Simulation summary

phenacite-type Ge3N4, (0001)-oriented surface, 7.8 Å thick by DFT-LDA => ionization potential 6.07 eV
Fe3CoB2 (space group Fmm2, No. 42), (1 1 0)-oriented surface, 5.4 Å thick by MACE-MPA-0 (machine-learned potential) => surface energy 2.76 J/m2
CaFe2P2 (space group I4/mmm), (100) surface, 5.7 Å film by DFT (PBEsol) => surface energy 2.11 J/m2
GeSb2Te4 (space group R3m, No. 160), atomically thin sheet, 1-layer slab by HSE06 hybrid DFT (remark: doubtful: the step to a band edge, which was taken from another method's bands, may not hold here) => theoretical band gap 0.66 eV
MgSnN2 (space group R3m, No. 160), (11-20)-oriented surface, 3.4 Å thick by r2SCAN+D3(BJ) => electron affinity 4.11 eV
hcp Ag (space group P6_3/mmc, No. 194), (0001)-oriented surface, 9.6 Å thick by DFT (PBEsol) => work function 4.61 eV [measured: Ag (Fm-3m): work function = 4.74 eV]
L21 Ni2MnSb, substitutional Li on the Ni site, dopant: Li, 6.25% by DFT (PBE) => lattice constant a 6.076 Å, mean distance from the doped site to its 8 nearest neighbours 2.672 Å, change in volume per atom 0.540 %
low cristobalite (SiO2), (0 0 1)-oriented surface, 8.8 Å thick by DFT (PBEsol) => ionization potential 8.09 eV [measured: SiO2 (amorphous): ionisation energy = 9.4 eV]
Al4SiO8 (space group C2/m, No. 12), (0 0 1)-oriented surface, 14.8 Å thick by MACE-MPA-0 (machine-learned potential) => surface energy 1.53 J/m2
Li2ClBr (space group P4/mmm, No. 123), (1 1 0)-oriented surface, 10.7 Å thick by DFT (PBEsol) => electron affinity 1.38 eV
Hf5ZrTiN7 (space group Cm, No. 8), neutral N vacancy defect (site 5 of 7), supercell of 42 atoms by DFT (PBE) => density of states within about 0.4 eV of the Fermi level 0.345 states/eV per atom
FeGa2S4, substitutional Cu on the Fe site in a sheet, substitution level 1/4 by DFT (PBEsol) => lattice constant a 3.605 Å, height between the outermost atoms 9.094 Å, mean distance from the doped site to its 6 nearest neighbours 2.419 Å, change in area per atom 0.152 %
In2SeS (space group Cm) by HSE06@PBE => theoretical smallest direct gap 1.205 eV
MnP-type NiSi, (1 0 0)-oriented surface, 7.7 Å thick by DFT (PBEsol) => mean distance to the nearest neighbour 2.262 Å, distance between the film's outermost nuclei 6.759 Å, shortest distance between two atoms 2.227 Å
Zr2CN (space group P4/mmm, No. 123), (1 1 0)-oriented surface, 9.3 Å thick by AM05 (remark: doubtful: it includes the strain energy of another functional's geometry) => surface energy 1.64 J/m2
Sc2GaAlO6 (space group R3) by DFT-LDA => lattice constant a 5.061 Å, lattice constant c 13.61 Å
WMo3STe7 (space group Pm), neutral Te vacancy (site 4 of 7), 48-atom cell, from the pure elements by r2SCAN meta-GGA (remark: doubtful: it includes the strain energy of another functional's geometry) => formation energy 2.35 eV
Ba2ZnMoO6 (space group Fm-3m), N substituting for O, 1 in 24 by DFT (PBE) (remark: doubtful) => net spin moment of the cell 1 μB
MgPb3 (space group P-6m2, No. 187), (11-20)-oriented surface, 3.5 Å thick by optB88-vdW => surface energy 0.55 J/m2
TiPdGe (space group P31m, No. 157), substitutional Al on the Ge site (next to 3 Pd and 6 Ti), substitution level 1/9 by DFT (PBE) => substitution energy 0.57 eV
In2O3, (0001)-oriented slab, ~10 Å thick, outermost In replaced by Y by RPBE => electron affinity 1.73 eV
Al3PAs2 (space group Cc, No. 9), (0 1 0)-oriented surface, 11.9 Å thick by DFT (PBEsol) => ionization potential 5.44 eV
spinel Si3N4, neutral N self-interstitial, Si-rich limit, 28-atom supercell by DFT (PBE) => formation energy 8.07 eV
B6As (space group R-3m, No. 166) by DFT (PBE) (remark: doubtful: it includes the strain energy of another functional's geometry) => formation energy -0.17 eV/atom
AlN, atomically thin sheet by PET-OMAD-S (machine-learned potential) => mean in-plane Young's modulus of the sheet 104.9 N/m
Pb, (0001)-oriented slab, approximately 12 Å thick by revPBE (remark: doubtful) => density of states within about 0.2 eV of the Fermi level 0.584 states/eV per atom
TaW2C3 (space group P-6m2, No. 187), (11-20)-oriented surface, 8.8 Å thick by PET-OMat-S (machine-learned potential) => surface energy 3.30 J/m2
Al2SeS (space group R3m, No. 160), atomically thin sheet, N = 2 layers by PBE+D3(BJ) (remark: doubtful) => electron affinity 4.02 eV
Al4PAs3 (space group Pmm2, No. 25), neutral Al vacancy defect (next to 4 As), in-plane strain: -2.4% biaxial, plane: (001), cell size: 32 atoms, μ_i = μ_i(pure element) by SevenNet-l3i5 (machine-learned potential) => formation energy 2.19 eV
CuGaS2 (space group R-3m, No. 166), substitutional Ge on the Ga site, substitution level 1/7 by PET-MAD-S 1.6 (machine-learned potential) => substitution energy 0.96 eV
BaSn3 (space group P6_3/mmc, No. 194), neutral Sn vacancy defect, supercell of 24 atoms by DFT (PBEsol) => mean outward shift of the defect site's first shell of neighbours -0.037 Å, largest shift of a host atom 0.130 Å
InP3 (space group R-3m, No. 166) by r2SCAN meta-GGA => density of states within about 0.4 eV of the Fermi level 0.104 states/eV per atom